First-principles data

formula	space group	method	result
TiMnIrGe	F-43m	r2SCAN	shortest Mn–Ge distance 2.58 Å; shortest Ti–Ir distance 2.58 Å; shortest Ti–Mn distance 2.58 Å
CeIrIn	P-62m	r2SCAN	mean atoms-in-molecules (AIM) basin volume for Ce 19.9 Å³; mean atoms-in-molecules (AIM) basin volume for Ir 25.9 Å³; mean atoms-in-molecules (AIM) basin volume for In 19.8 Å³
NbFePt<sub>3</sub>	C2/c	r2SCAN	formation energy -0.54 eV/atom
SrAgSn<sub>3</sub>	Cmcm	r2SCAN	intraband plasma frequency 5.24 eV; RMS Fermi velocity 9.99 ×10⁵ m/s; λ × ρ<sub>0</sub> 19.5 ×10⁻¹⁶ Ω m²; ω<sub>p</sub>,min 2.32 eV; largest intraband plasma frequency 6.49 eV; resistivity scaling figure of merit ρλ for the best axis 13.1 ×10⁻¹⁶ Ω m²
Ca<sub>3</sub>Cu<sub>7</sub>Ge<sub>4</sub>	Imm2	r2SCAN	volume-normalised absorption cross-section of a small spherical particle in water over 400–700 nm 16 μm²/μm³; volume-normalised absorption cross-section of a small spherical particle in water over 700–1350 nm 5.4 μm²/μm³
SrIrAl<sub>4</sub>	Pmma	r2SCAN	shortest Ir–Al distance 2.38 Å; shortest Sr–Ir distance 3.14 Å
Ti<sub>8</sub>Zn<sub>2</sub>C<sub>3</sub>N<sub>3</sub>	P-3m1	r2SCAN	formation energy -1.18 eV/atom
La<sub>3</sub>Ir<sub>2</sub>PdSn<sub>3</sub>	P-62m	r2SCAN	theoretical band-gap energy 0.00 eV
Fr<sub>6</sub>PoO<sub>6</sub>	R-3	r²SCAN+rVV10	formation energy -1.33 eV/atom
C16H14Cl2O3	P21	r²SCAN+rVV10 shifted to the HSE06 gap	long-wavelength limit of the optical refractive index n<sub>∞</sub> 1.84; high-frequency dielectric constant 3.37; index of refraction n for 589 nm light 1.90; static electronic birefringence 0.372; Δn at 589 nm 0.450; Abbe number 15
Cu<sub>2</sub>CdSiSe<sub>2</sub>S<sub>2</sub>	Fmm2	r2SCAN	m<sub>e</sub>* along b 0.18 m₀; m<sub>e</sub>* along a 0.19 m₀; electron effective mass along c 0.20 m₀
La<sub>3</sub>MgN	Pm-3m	r²SCAN+rVV10	La-5d N(E<sub>F</sub>) per eV per La atom 1.13; La-4f N(E<sub>F</sub>) per eV per La atom 0.073; N-2p N(E<sub>F</sub>) per eV per N atom 0.043
BaYFe<sub>2</sub>O<sub>5</sub>	Pmma	r²SCAN+U	largest local spin moment inside an integration sphere 3.73 μB
RbCdVF6	Imma	r²SCAN+U shifted to the HSE06 gap	threshold energy for direct absorption of 1 per micrometer 4.65 eV; theoretical absorption onset energy minus bandgap 1.03 eV; threshold energy for direct absorption of 10 per micrometer 7.35 eV; direct optical absorption coefficient α at λ = 589 nm 0.00 per μm; limiting efficiency of a 0.5-micrometre-thick solar cell based on the direct absorption spectrum 0.0 %
Sr<sub>5</sub>Ag<sub>2</sub>	C2/c	r2SCAN	ρλ product along the least favorable axis 38.0 ×10⁻¹⁶ Ω m²; current spin polarisation P -12 %
Na<sub>4</sub>Au<sub>2</sub>BiAs	Amm2	r²SCAN shifted to the HSE06 gap with spin–orbit coupling	theoretical absorption onset energy minus bandgap 0.10 eV; threshold energy for direct absorption of 10 per micrometer 0.96 eV; direct optical absorption coefficient α at λ = 589 nm 39 per μm; limiting efficiency of a 0.5-micrometre-thick solar cell based on the direct absorption spectrum 14.8 %
Ti<sub>5</sub>MnSn<sub>3</sub>	P6<sub>3</sub>/mcm	r2SCAN	shortest Ti–Mn distance 2.49 Å; shortest Ti–Ti distance 2.75 Å; shortest Ti–Sn distance 2.82 Å
ZrCuSiAs-type LaZnAsO	-	r2SCAN	electric field gradient (EFG) V<sub>zz</sub> at lanthanum nuclei 9.31 ×10²¹ V/m²; EFG asymmetry parameter η at the La site 0.00; La NQCC (absolute value) 46.4 MHz; highest pure quadrupole resonance frequency of lanthanum 9.94 MHz; electric field gradient (EFG) V<sub>zz</sub> at zinc nuclei -0.75 ×10²¹ V/m²; EFG asymmetry parameter η at the Zn site 0.00
VPt<sub>8</sub>	I4/mmm	r2SCAN	ε<sub>2</sub> at 0.5 eV excluding the intraband (Drude) term 112; ε<sub>2</sub> at 0.75 eV excluding the intraband (Drude) term 91; ε<sub>2</sub> at 1 eV excluding the intraband (Drude) term 105; ε<sub>2</sub> at 1.25 eV excluding the intraband (Drude) term 73; ε<sub>2</sub> at 1.5 eV excluding the intraband (Drude) term 56; ε<sub>2</sub> at 2 eV excluding the intraband (Drude) term 30
BaSn<sub>2</sub>F<sub>6</sub>	C2/c	r²SCAN shifted to the HSE06 gap	n (E ∥ b, λ = 589 nm) 1.72; n (λ = 589 nm, E at 7° to c) 1.75; refractive index (589 nm, nearly ⊥ bc plane) 1.78
Y2Pd3AlSi4	P-4m2	r2SCAN	Y-4d N(E<sub>F</sub>) per eV per Y atom 0.39; Pd-4d N(E<sub>F</sub>) per eV per Pd atom 0.15; Al-3p N(E<sub>F</sub>) per eV per Al atom 0.12; Si-3p N(E<sub>F</sub>) per eV per Si atom 0.24
NiSi2P3	Imm2	r2SCAN	ρλ product along the least favorable axis 66.9 ×10⁻¹⁶ Ω m²
Eu<sub>2</sub>AgTe<sub>4</sub>	P-4m2	r²SCAN+rVV10	intraband plasma frequency 4.04 eV; RMS Fermi velocity 4.79 ×10⁵ m/s; λ × ρ<sub>0</sub> 24.5 ×10⁻¹⁶ Ω m²; ω<sub>p</sub>,min 0.71 eV; largest intraband plasma frequency 4.93 eV; resistivity scaling figure of merit ρλ for the best axis 17.3 ×10⁻¹⁶ Ω m²
KNbO(SeO<sub>3</sub>)<sub>2</sub>	Cmc2<sub>1</sub>	r²SCAN+rVV10	electron effective mass along c 1.0 m₀; m<sub>e</sub>* along a 7.6 m₀; m<sub>e</sub>* along b 12 m₀
V<sub>16</sub>SiC<sub>4</sub>	C2/m	r2SCAN	formation energy -0.39 eV/atom
Y<sub>2</sub>Mg<sub>3</sub>Au<sub>4</sub>	P-3m1	r2SCAN	atomic volume 21.0 A^3/atom
MgZr<sub>3</sub>Mn<sub>2</sub>	P4/mmm	r2SCAN	colour parameter L* 79; CIE a* 2; b* (CIELAB color) 2; chroma C* 3
VFeCoNi	Pmmm	r2SCAN	theoretical band-gap energy 0.00 eV
Rb6OBr4	R-3c	r²SCAN+rVV10	energy above hull (E<sub>hull</sub>) 0.0 meV per atom; E<sub>coh</sub> per atom 3.02 eV/atom; density ρ 3.58 g/cm^3
FeAlO<sub>3</sub>	Pnma	r²SCAN+U	m<sub>e</sub>* along b 3.4 m₀; electron effective mass along c 35 m₀
ZnNi<sub>2</sub>O<sub>4</sub>	Cm	r²SCAN+U shifted to the HSE06 gap	long-wavelength limit of the optical refractive index n<sub>∞</sub> 2.82; high-frequency dielectric constant 7.93; index of refraction n for 589 nm light 3.20; static electronic birefringence 0.175; Δn at 589 nm 0.425; threshold energy for direct absorption of 1 per micrometer 1.59 eV
Sr<sub>2</sub>Cu<sub>4</sub>Ge<sub>3</sub>Si	P-4m2	r2SCAN	width of the photon-energy range with hyperbolic dispersion 0.00 eV; mean imaginary part of the interband dielectric function from 800 to 2500 nm 24